Within r2SCAN meta-GGA, Pd4Ti5Zn (Pmmm) is found to have a mean net atomic charge of Ti from Bader analysis of 1.20 e, a mean net atomic charge of Pd from Bader analysis of -1.30 e and a mean net atomic charge of Zn from Bader analysis of -0.83 e. Within r2SCAN+U, BaCo2F8Sb (P-1) is found to have a mean net atomic charge of Ba from Bader analysis of 1.74 e, a mean net atomic charge of Co from Bader analysis of 1.22 e, a mean net atomic charge of Sb from Bader analysis of 2.23 e and a mean net atomic charge of F from Bader analysis of -0.80 e. Within r2SCAN+rVV10, C7H13BF3N (P2_1/m) is found to have a mean net atomic charge of C from Bader analysis of 0.13 e, a mean net atomic charge of H from Bader analysis of 0.04 e, a mean net atomic charge of B from Bader analysis of 2.46 e, a mean net atomic charge of N from Bader analysis of -1.25 e and a mean net atomic charge of F from Bader analysis of -0.86 e. GaInMgS4 (I-4) was studied in r2SCAN meta-GGA, where its mean net atomic charge of Mg from Bader analysis equals 1.67 e, its mean net atomic charge of In from Bader analysis equals 1.34 e, its mean net atomic charge of Ga from Bader analysis equals 1.32 e and its mean net atomic charge of S from Bader analysis equals -1.08 e. Within r2SCAN+U, SrFeO2Br (C2/m) is found to have a mean net atomic charge of Sr from Bader analysis of 1.61 e, a mean net atomic charge of Fe from Bader analysis of 1.85 e, a mean net atomic charge of O from Bader analysis of -1.32 e and a mean net atomic charge of Br from Bader analysis of -0.80 e. Within r2SCAN+rVV10, C8H8Br2O (P2_1) is found to have a mean net atomic charge of C from Bader analysis of 0.05 e, a mean net atomic charge of H from Bader analysis of 0.12 e, a mean net atomic charge of O from Bader analysis of -1.21 e and a mean net atomic charge of Br from Bader analysis of -0.08 e. Within r2SCAN meta-GGA, AuCu2Pt3 (Fddd) is found to have a mean net atomic charge of Pt from Bader analysis of -0.23 e, a mean net atomic charge of Cu from Bader analysis of 0.42 e and a mean net atomic charge of Au from Bader analysis of -0.17 e. Within r2SCAN meta-GGA, Al5IrLaRh (Imm2) is found to have a mean net atomic charge of La from Bader analysis of 1.53 e, a mean net atomic charge of Rh from Bader analysis of -4.04 e, a mean net atomic charge of Ir from Bader analysis of -4.58 e and a mean net atomic charge of Al from Bader analysis of 1.42 e.